DFT results

## AlN (aluminum nitride), Y-vacancy pair (Y_{Al}–v_{Al}), M_tot = 2 μ_B at q = +1, M_tot = 3 μ_B at q = 0, metastable state at q = +1
DD-r2SCAN results
remark: the same atoms are lower as another defect; may be a broken-symmetry spin state; the spin is unsure; such values missed their lab check
vertical emission energy for radiative electron capture at charge state +1: 4.59 eV
E_opt (vertical), electron photoionization to the conduction band from charge 0: 6.12 eV
vertical PL energy, valence band hole captured by the defect at q = 0: 0.52 eV
E_abs for hole photoemission to the valence band from q = +1 (vertical): 2.06 eV

## wurtzite AlN with Sc on 25% of the cation sites, (0001) film at -3% biaxial strain, one quasi-random Al36Sc12N48 cell
r2SCAN results
remark: the same calculation in r2SCAN+rVV10 missed its lab check
high-frequency dielectric constant perpendicular to the c axis: 4.75
extraordinary component of the high-frequency dielectric tensor, E ∥ c: 4.95

## phosphosilicate glass with one P to eight Si (modelled as Si32P4O74), reaction Si-O + H2O → Si-OH + H-O of one molecule with one Si-O bond, at one 1.62 Å bond picked as typical, with the attacked Si bonded to 4 O, and the leaving O to 2 Si at an angle of 148° to the bond
rev-vdW-DF2 on r2SCAN+rVV10 geometries results
remark: the same calculation in r2SCAN+rVV10 missed its lab check on reaction energies; the glass is a bond-switching model
reaction energy relative to the gas-phase molecule and the pristine glass (negative = exothermic): 0.46 eV

## SiMe3F adsorbed on amorphous HfO2 with 6.7 OH per nm², molecular adsorption, coverage 0.84 nm⁻²
r2SCAN+rVV10 results
remark: one small patch, and a learned potential made the glass
d_min(F_ads-Hf_surf): 2.36 Å
maximum change in Si–F bond length upon adsorption: 0.045 Å